DFT results

HSE06+SOC gives p-type carriers in ReGaSi (P4/nmm) a S at carrier concentration 1e+18 cm⁻³ and T = 900 K of 133 μV K⁻¹, a S at carrier concentration 1e+19 cm⁻³ and T = 900 K of 345 μV K⁻¹, a S at carrier concentration 1e+20 cm⁻³ and T = 900 K of 200 μV K⁻¹ and a S at carrier concentration 1e+21 cm⁻³ and T = 900 K of 59 μV K⁻¹. HSE06+SOC predicts that p-type carriers in BaCu2P2S6 (P-1) has a S at carrier concentration 1e+18 cm⁻³ and T = 900 K of 767 μV K⁻¹, a S at carrier concentration 1e+19 cm⁻³ and T = 900 K of 569 μV K⁻¹, a S at carrier concentration 1e+20 cm⁻³ and T = 900 K of 372 μV K⁻¹ and a S at carrier concentration 1e+21 cm⁻³ and T = 900 K of 182 μV K⁻¹. r2SCAN+SOC gives holes in Cu2ZrTe3 (C2/m) (remark: The undoped crystal's own electrons and holes change the coefficient by 10 μV/K or more up to 10¹⁹ per cm³ at 300 K, up to 10²⁰ at 600 K and up to 10²⁰ at 900 K, and the second set's often at heavier doping and lower temperature too. Those values, of which some even have their sign reversed, hang on the overlap, and on giving electrons and holes the same relaxation time. r2SCAN can close a real gap. HSE06 gives these bands a gap of 0.19 eV) a S at carrier concentration 1e+18 cm⁻³ and T = 900 K of -10 μV K⁻¹, a S at carrier concentration 1e+19 cm⁻³ and T = 900 K of -5 μV K⁻¹, a S at carrier concentration 1e+20 cm⁻³ and T = 900 K of 38 μV K⁻¹ and a S at carrier concentration 1e+21 cm⁻³ and T = 900 K of 71 μV K⁻¹. r2SCAN+SOC gives p-type carriers in La2Hf2O5S2 (I4/mmm) a S at carrier concentration 1e+18 cm⁻³ and T = 900 K of 708 μV K⁻¹, a S at carrier concentration 1e+19 cm⁻³ and T = 900 K of 511 μV K⁻¹, a S at carrier concentration 1e+20 cm⁻³ and T = 900 K of 319 μV K⁻¹ and a S at carrier concentration 1e+21 cm⁻³ and T = 900 K of 163 μV K⁻¹. r2SCAN+SOC predicts that p-type carriers in LaInGeS4 (P2_1) has a S at carrier concentration 1e+18 cm⁻³ and T = 900 K of 676 μV K⁻¹, a S at carrier concentration 1e+19 cm⁻³ and T = 900 K of 478 μV K⁻¹, a S at carrier concentration 1e+20 cm⁻³ and T = 900 K of 282 μV K⁻¹ and a S at carrier concentration 1e+21 cm⁻³ and T = 900 K of 105 μV K⁻¹. r2SCAN+SOC gives negative charge carriers (e⁻) in Au2HfTe3 (C2/m) (remark: The undoped crystal's own electrons and holes change the coefficient by 10 μV/K or more up to 10¹⁹ per cm³ at 600 K and up to 10²⁰ at 900 K, and the second set's often at heavier doping and lower temperature too. Those values hang on the gap, and on giving electrons and holes the same relaxation time. r2SCAN usually makes a gap too narrow. HSE06 gives these bands a gap of 0.71 eV) a S at carrier concentration 1e+18 cm⁻³ and T = 900 K of -72 μV K⁻¹, a S at carrier concentration 1e+19 cm⁻³ and T = 900 K of -142 μV K⁻¹, a S at carrier concentration 1e+20 cm⁻³ and T = 900 K of -283 μV K⁻¹ and a S at carrier concentration 1e+21 cm⁻³ and T = 900 K of -118 μV K⁻¹. r2SCAN+SOC gives p-type carriers in CsCuO (Cmcm) (remark: The undoped crystal's own electrons and holes change the coefficient by 10 μV/K or more up to 10¹⁸ per cm³ at 900 K, and the second set's often at heavier doping and lower temperature too. Those values hang on the gap, and on giving electrons and holes the same relaxation time. r2SCAN usually makes a gap too narrow. HSE06 gives these bands a gap of 2.20 eV) a S at carrier concentration 1e+18 cm⁻³ and T = 900 K of 704 μV K⁻¹, a S at carrier concentration 1e+19 cm⁻³ and T = 900 K of 538 μV K⁻¹, a S at carrier concentration 1e+20 cm⁻³ and T = 900 K of 340 μV K⁻¹ and a S at carrier concentration 1e+21 cm⁻³ and T = 900 K of 142 μV K⁻¹. r2SCAN+SOC gives negative charge carriers (e⁻) in BaAgBi (P6_3/mmc) (remark: The undoped crystal's own electrons and holes change the coefficient by 10 μV/K or more up to 10¹⁹ per cm³ at 300 K, up to 10²⁰ at 600 K and up to 10²⁰ at 900 K, and the second set's often at heavier doping and lower temperature too. Those values hang on the overlap, and on giving electrons and holes the same relaxation time. r2SCAN can close a real gap) a S at carrier concentration 1e+18 cm⁻³ and T = 900 K of -55 μV K⁻¹, a S at carrier concentration 1e+19 cm⁻³ and T = 900 K of -70 μV K⁻¹, a S at carrier concentration 1e+20 cm⁻³ and T = 900 K of -158 μV K⁻¹ and a S at carrier concentration 1e+21 cm⁻³ and T = 900 K of -106 μV K⁻¹. HSE06+SOC gives negative charge carriers (e⁻) in Sr2ZnN2 (I4/mmm) a S at carrier concentration 1e+18 cm⁻³ and T = 900 K of -651 μV K⁻¹, a S at carrier concentration 1e+19 cm⁻³ and T = 900 K of -457 μV K⁻¹, a S at carrier concentration 1e+20 cm⁻³ and T = 900 K of -288 μV K⁻¹ and a S at carrier concentration 1e+21 cm⁻³ and T = 900 K of -177 μV K⁻¹. r2SCAN+SOC gives holes in CaAgGaF6 (P-31c) (remark: The holes are so heavy that they may hop rather than move in bands, which the calculation assumes) a S at carrier concentration 1e+18 cm⁻³ and T = 900 K of 867 μV K⁻¹, a S at carrier concentration 1e+19 cm⁻³ and T = 900 K of 668 μV K⁻¹, a S at carrier concentration 1e+20 cm⁻³ and T = 900 K of 470 μV K⁻¹ and a S at carrier concentration 1e+21 cm⁻³ and T = 900 K of 270 μV K⁻¹. HSE06+SOC predicts that negative charge carriers (e⁻) in Y2Te4O11 (C2/c) has a S at carrier concentration 1e+18 cm⁻³ and T = 900 K of -780 μV K⁻¹, a S at carrier concentration 1e+19 cm⁻³ and T = 900 K of -582 μV K⁻¹, a S at carrier concentration 1e+20 cm⁻³ and T = 900 K of -384 μV K⁻¹ and a S at carrier concentration 1e+21 cm⁻³ and T = 900 K of -187 μV K⁻¹. r2SCAN+SOC gives negative charge carriers (e⁻) in RhPO4 (Imma) a S at carrier concentration 1e+18 cm⁻³ and T = 900 K of -753 μV K⁻¹, a S at carrier concentration 1e+19 cm⁻³ and T = 900 K of -557 μV K⁻¹, a S at carrier concentration 1e+20 cm⁻³ and T = 900 K of -358 μV K⁻¹ and a S at carrier concentration 1e+21 cm⁻³ and T = 900 K of -158 μV K⁻¹. HSE06+SOC predicts that electrons in LiCa2SiN3 (P21/c) has a S at carrier concentration 1e+18 cm⁻³ and T = 900 K of -702 μV K⁻¹, a S at carrier concentration 1e+19 cm⁻³ and T = 900 K of -504 μV K⁻¹, a S at carrier concentration 1e+20 cm⁻³ and T = 900 K of -312 μV K⁻¹ and a S at carrier concentration 1e+21 cm⁻³ and T = 900 K of -143 μV K⁻¹. r2SCAN+SOC gives negative charge carriers (e⁻) in GeF2 (Pnma) a S at carrier concentration 1e+18 cm⁻³ and T = 900 K of -700 μV K⁻¹, a S at carrier concentration 1e+19 cm⁻³ and T = 900 K of -501 μV K⁻¹, a S at carrier concentration 1e+20 cm⁻³ and T = 900 K of -305 μV K⁻¹ and a S at carrier concentration 1e+21 cm⁻³ and T = 900 K of -128 μV K⁻¹. r2SCAN+SOC gives negative charge carriers (e⁻) in TlCl2 (I4_1/a) a S at carrier concentration 1e+18 cm⁻³ and T = 900 K of -742 μV K⁻¹, a S at carrier concentration 1e+19 cm⁻³ and T = 900 K of -543 μV K⁻¹, a S at carrier concentration 1e+20 cm⁻³ and T = 900 K of -345 μV K⁻¹ and a S at carrier concentration 1e+21 cm⁻³ and T = 900 K of -144 μV K⁻¹. r2SCAN+SOC gives p-type carriers in C8H5N4NaO4 (P-1) (remark: The holes are so heavy that they may hop rather than move in bands, which the calculation assumes) a S at carrier concentration 1e+18 cm⁻³ and T = 900 K of 795 μV K⁻¹, a S at carrier concentration 1e+19 cm⁻³ and T = 900 K of 599 μV K⁻¹, a S at carrier concentration 1e+20 cm⁻³ and T = 900 K of 400 μV K⁻¹ and a S at carrier concentration 1e+21 cm⁻³ and T = 900 K of 192 μV K⁻¹.